First-principles data

Pt3Ni (space group P63/mmc), at 8 GPa by GGA-PBEsol (remark: doubtful) → density of states within about 0.2 eV of the Fermi energy 1.712 states/eV per atom
CsNpCuS3 (space group Cmcm, #63) by DFT-LDA → density of states within about 0.4 eV of the Fermi energy 1.058 states/eV per atom, spin polarization around the Fermi energy 99.94 %, highest spin magnetic moment among all atomic sites 2.850 μB
MnAu2Ag6 (space group P-1, #2) by GGA-PBEsol → density of states within about 0.2 eV of the Fermi energy 0.350 states/eV per atom, spin polarization around the Fermi energy -19.67 %, polycrystalline shear modulus in the Voigt-Reuss-Hill approximation 36.11 GPa, Hill Young's modulus EH 99.10 GPa, highest spin magnetic moment among all atomic sites 4.086 μB, VRH Poisson's ratio 0.372
C18H10Cl2P2O4 (space group P2_1/c, #14) by r2SCAN+D3(BJ) → density 1.772 g/cm3, avg. NN distance rNN 1.227 Å, lattice parameter a 14.29 Å, lattice parameter b 3.447 Å, c-axis lattice parameter 17.78 Å, conventional unit-cell parameter β 115.2 deg
SrGeF (space group R-3m, #166) by DFT-LDA → calculated energy gap 0.62 eV
Lu3ScGe4 (space group Cm, #8), ε_biax = +2% in the (010) plane by r2SCAN meta-GGA → atomic volume 21.1 Å3/atom
ordered W0.25Mo0.75S0.5Se1.5 (space group P-6m2, #187) by rev-vdW-DF2 → atomic volume 19.8 Å3/atom
Ba3NiRu2Ir3As6 (space group F222) by SOGGA → density of states within about 0.4 eV of the Fermi energy 0.583 states/eV per atom